When the gas-phase reaction ZrF(OH)<sub>2</sub>⁻ → ZrF(OH)⁻ + OH is calculated with ωB97M-V//ωB97X-D3(BJ) (remark: not checked against measurements), the dissociation energy at 0 K is 5.34 eV.
When initially bare AlN(10-10), after replacing 4.3 N per nm² by 3 F each (0.93 nm² cell) is calculated with HSE06//r2SCAN+rVV10 (remark: a rebuilt layer, which a real surface needn't reach), the VBM of the upper half of the slab vs. vacuum is -8.12 eV and the lowest unoccupied state in the upper half of the slab, referenced to the vacuum level is -3.06 eV.
When a (001)-oriented SrTiO<sub>3</sub>/BaZrO<sub>3</sub> perovskite superlattice (1 and 1 cation planes in turn, stress-free, space group Pc, pseudocubic axes a ≤ b) is calculated with GGA-PBEsol (remark: the same calculation in r2SCAN+rVV10 missed its lab check; the cell is polar, so this may be a frozen ferroelectric's response; omits the quantum motion that keeps real SrTiO3 non-polar), the soft-mode frequency along the a axis is 125 cm⁻¹, the b-axis soft-mode frequency is 125 cm⁻¹, the polar soft-mode frequency ω<sub>SM</sub> along c is 191 cm⁻¹, the ratio of the soft-mode dielectric strength to the ionic permittivity along a is 0.10, the relative contribution of the soft mode to the lattice dielectric constant along b is 0.10 and the soft-mode fraction of the ionic dielectric constant along c is 0.54.
When a Zn atom (bonded to 4 O; 3.98 Å from the defect) at an O vacancy holding one H (charge +1; as H on metal; the missing O was bonded to 1 In, 1 Ga and 2 Zn; nearest metals Zn at 2.0 Å, Zn at 2.0 Å, Ga at 2.2 Å, In at 2.9 Å and Zn at 3.1 Å) in amorphous In-Ga-Zn-O (In:Ga:Zn = 2:1:2) is calculated with r²SCAN (remark: such values missed their lab check; a learned potential made the glass; includes a lasting rearrangement of the glass), the C_Q (e²qQ/h) of ⁶⁷Zn is -16.5 MHz and the quadrupolar asymmetry parameter η<sub>Q</sub> is 0.22.
We ran r²SCAN on an O atom (bonded to 1 In, 2 Ga and 1 Zn; 3.07 Å from the defect) at interstitial H (charge -1; as a hydroxyl; nearest metals Zn at 2.5 Å, In at 2.7 Å, In at 2.9 Å, Zn at 3.0 Å and In at 3.4 Å) in a-InGaZnO<sub>4</sub> at a low density of 5.24 g/cm³ (remark: not checked against measurements; a learned potential made the glass; the structure isn't a minimum in HSE06; it may ionize in a larger cell; metals trap two of the electrons, and in HSE06 such forms are almost never as stable as charge +1; without the cell's charged background, about 0.2 eV higher per unit of positive charge; with the core hole its sign may differ) and found that its initial-state O 1s core-level binding energy shift relative to the O average in the defect-free film is 0.49 eV and its initial-state ΔBE(O 1s) vs. the same atom without the defect is -0.22 eV.
We ran r2SCAN+rVV10 on the band of the bend of OH bonded to two Hf (mixed with the bend of CH bonded to two C; the higher in wavenumber of 2 such; one mode per cell) at the reacting site after the step OH* + aniline → NHPh* + H2O on hydroxylated monoclinic HfO2(-111), with 2.3 terminal OH and 2.3 bridging OH per nm² (1.3 nm² cell) (remark: not checked against measurements; the product may have lower forms) and found that its IR intensity per cell from the dynamic dipole normal to the surface is 12 km/mol.
When the reaction HfI4 → HfI4* (between the inhibitors) at a full inhibitor layer of butanal (bound by butanal → C4H7O* + ½ H2; 3.8 per nm²) on clean Ru(0001) surface (1.57 nm² surface unit cell, gas-phase pressure of 10 Pa) is calculated with transition-state theory on optB88-vdW//r2SCAN+rVV10 (remark: not checked against measurements; from a constrained structure, not a true saddle; the inhibitors move aside, over an unknown barrier; the top may be a constrained point on the way into the layer; with estimated vibrations), the log10 of the net rate per site in s⁻¹ at 150 °C, ignoring competing reactions is 3.0, the log10 of the net rate per site in s⁻¹ at 250 °C, ignoring competing reactions is 2.1 and the log10 of the net rate per site in s⁻¹ at 350 °C, ignoring competing reactions is 1.4.
We ran r²SCAN on Ce-doped SnO<sub>2</sub> (P42/mnm, 2.08% of Sn sites substituted, 5.7×10²⁰ cm⁻³) (regularly spaced neutral dopants, constrained to the pristine r2SCAN cell) (remark: not checked against measurements) and found that its mean Δa/a<sub>0</sub> (free cell) is 0.205 %, its stress-free strain along c is 0.260 %, its lattice strain ε<sub>⊥c</sub> for an unconstrained cell is 0.177 %, its linear lattice dilation per unit dopant density is 3.56 Å^3 and its computed bandgap variation arising from impurity-induced lattice strain alone is -0.073 eV.
We ran HSE06 on r2SCAN geometries on the coherent twin boundary on (111) in ZnS (F-43m) (a rotation twin, under 3% tensile strain along the plane's normal, counting the work against that constant stress) and found that its fault-induced potential step ΔV (electron potential energy), crossing towards the cation face is 0.012 eV.
We ran r²SCAN on Sc-substituted wurtzite GaN (50% of all cation sites) with neighboring c-plane cation layers filled one by one (stress-free conditions, Ga<sub>24</sub>Sc<sub>24</sub>N<sub>48</sub> computational cell, 48 formula units reversing polarization by the lowest-barrier unconstrained path located) (remark: not checked against measurements) and found that its activation barrier for ferroelectric switching is 72.2 meV per formula unit.
When the aqueous conversion of [Ti(C4H6NO4)(OH)3(H2O)] (distorted octahedral, singlet, ligand bound by 1 amine N and 1 carboxyl O, protonated at carboxyl O) to [Ti(C4H5NO4)(OH)2(H2O)] (octahedral, singlet, ligand bound by 1 amine N and 2 carboxyl O) (balanced by liquid water; ligand, in any protonation state: L-aspartate) is calculated with LC-ωPBE-D3(BJ)/SMD//B3LYP-D4 with no outer waters (remark: not checked against measurements), the Gibbs energy change under standard-state conditions at 25 °C is -22.4 kJ/mol.
When the reaction O-H* + Ru(PhEt)(Et-chd) → O-Ru(Et-chd)(PhEt·H)* (Ru(PhEt)(Et-chd) = (1-ethyl-1,4-cyclohexadiene)(ethylbenzene)ruthenium) on β-Si<sub>3</sub>N<sub>4</sub>(0001) with 6.0 OH/nm² and 6.0 NH/nm² (1.50 nm² surface unit cell, gas-phase pressure of 10 Pa) is calculated with transition-state theory on rev-vdW-DF2//r2SCAN+rVV10 (remark: this method missed its lab check on sticking probabilities; a lower path may exist; the product can fall back, so it assumes a further step that takes 1 s; the slab has a lower form; with estimated vibrations), the log10 of the net rate per site in s⁻¹ at 150 °C, ignoring competing reactions is -17.6, the log10 of the net rate per site in s⁻¹ at 250 °C, ignoring competing reactions is -17.4, the log10 of the net rate per site in s⁻¹ at 350 °C, ignoring competing reactions is -17.2 and the log10 of the net rate per site in s⁻¹ at 450 °C, ignoring competing reactions is -17.0.